DFT results

1. hexagonal Cs2AgAuTe2 [P-6m2, no. 187], (11-20)-oriented surface, t_film = 9.5 Å: DFT (r2SCAN) E_surf 0.20 J m⁻²
2. orthorhombic Rh2B [Pnma, no. 62], (010)-oriented surface, t_film = 5.7 Å: MACE-MPA-0 (machine-learned potential) E_surf 2.08 J m⁻²
3. cubic CuSn2 [Fm-3m, no. 225], (111)-oriented surface, t_film = 11.1 Å: DFT (LDA) (remark: doubtful: it includes the strain energy of another functional's geometry) E_surf 0.65 J m⁻²
4. orthorhombic Cs3AuGe4 [Pmmn, no. 59], (100)-oriented surface, t_film = 17.8 Å: SevenNet-0 (machine-learned potential) E_surf 0.10 J m⁻²
5. trigonal Li2TeF6 [P-31m, no. 162], (10-10)-oriented surface, t_film = 13.1 Å: PET-MAD-S 1.6 (machine-learned potential) E_surf 0.35 J m⁻²
6. tetragonal CaTi2Ir2 [I4/mmm, no. 139], (100)-oriented surface, t_film = 8.4 Å: BLYP (remark: doubtful: it includes the strain energy of another functional's geometry) E_surf 1.52 J m⁻²
7. rhombohedral Hf2GaC [R-3m, no. 166], (11-20)-oriented surface, t_film = 6.5 Å: rev-vdW-DF2 (remark: doubtful: it includes the strain energy of another functional's geometry) E_surf 2.67 J m⁻²
8. MgHfSn2 [R-3m], (10-10) surface, 5.7 Å film: hybrid DFT (HSE06) (remark: doubtful: it includes the strain energy of another functional's geometry) E_surf 0.89 J m⁻²
9. tetragonal SrPd2Si2 [I4/mmm, no. 139], (100)-oriented surface, t_film = 8.5 Å: HSEsol (remark: doubtful: it includes the strain energy of another functional's geometry) E_surf 1.16 J m⁻²
10. clinopyroxene CaFeGe2O6, (001)-oriented surface, t_film = 7.8 Å: MACE-MPA-0 (machine-learned potential) E_surf 0.82 J m⁻²
11. monoclinic Ti3TaNb [C2/m, no. 12], (110)-oriented surface, t_film = 9.6 Å: hybrid DFT (HSE06) (remark: doubtful: it includes the strain energy of another functional's geometry) E_surf 2.24 J m⁻²
12. Ru5Rh [C2/m], (001) surface, 8.5 Å film: DFT (PBEsol) E_surf 2.80 J m⁻²
13. orthorhombic Ni4GeSi3 [Pmn21, no. 31], (010)-oriented surface, t_film = 10.4 Å: SevenNet-l3i5 (machine-learned potential) E_surf 1.95 J m⁻²
14. monoclinic Cd3Hg2S3Se2 [C2, no. 5], (100)-oriented surface, t_film = 9.4 Å: PET-MAD-S 1.6 (machine-learned potential) E_surf 0.53 J m⁻²
15. orthorhombic PdZn5 [Cmmm, no. 65], (010)-oriented surface, t_film = 5.8 Å: DFT (r2SCAN) E_surf 1.24 J m⁻²
16. trigonal HfTiAsP [P-3m1, no. 164], (11-20)-oriented surface, t_film = 3.6 Å: hybrid DFT (HSE06) (remark: doubtful: it includes the strain energy of another functional's geometry) E_surf 1.27 J m⁻²
17. hexagonal ScCr6Ge6 [P6/mmm, no. 191], (10-11)-oriented surface, t_film = 11.5 Å: hybrid DFT (HSE06) (remark: doubtful: it includes the strain energy of another functional's geometry) E_surf 2.02 J m⁻²
18. monoclinic LaTeO4F [C2/m, no. 12], (110)-oriented surface, t_film = 11.8 Å: SG4 (remark: doubtful: it includes the strain energy of another functional's geometry) E_surf 0.39 J m⁻²
19. trigonal InBP2 [P3m1, no. 156], (11-20)-oriented surface, t_film = 7.2 Å: DFT (r2SCAN) E_surf -0.02 J m⁻²
20. monoclinic LaZnAl [C2/m, no. 12], (110)-oriented surface, t_film = 3.9 Å: PET-OMat-S (machine-learned potential) E_surf 1.13 J m⁻²
21. tetragonal HfTiNiSi2 [I-4m2, no. 119], (100)-oriented surface, t_film = 3.8 Å: DFT (r2SCAN) E_surf 1.64 J m⁻²
22. TlZnCl3 [C2/m], (001) surface, 9.7 Å film: PET-MAD-S 1.6 (machine-learned potential) E_surf 0.08 J m⁻²
23. monoclinic Nb2Te3 [P21/m, no. 11], (110)-oriented surface, t_film = 9.5 Å: MS0 (remark: doubtful: it includes the strain energy of another functional's geometry) E_surf 0.88 J m⁻²
24. orthorhombic Ag2SiSe3 [Cmc21, no. 36], (100)-oriented surface, t_film = 18.0 Å: DFT (PBEsol) E_surf 0.11 J m⁻²